DFT results

We ran DFT (r2SCAN) on BaHgO7P2 [P-1] and found that its P–O nearest-neighbor distance is 1.50 Å, its Hg–O nearest-neighbor distance is 2.19 Å and its Ba–O nearest-neighbor distance is 2.70 Å. When NbGa3 [I4/mmm] is calculated with DFT (r2SCAN), the smallest gallium–gallium separation d_min is 2.68 Å and the Nb–Ga nearest-neighbor distance is 2.68 Å. When F5LiSn [C2/c] is calculated with DFT (r2SCAN), the Li–F nearest-neighbor distance is 1.85 Å and the Sn–F nearest-neighbor distance is 1.94 Å. When Li2CaUSe4 [P2/m] is calculated with DFT (r2SCAN), the Li–Se nearest-neighbor distance is 2.79 Å, the U–Se nearest-neighbor distance is 2.79 Å and the Ca–Se nearest-neighbor distance is 2.92 Å.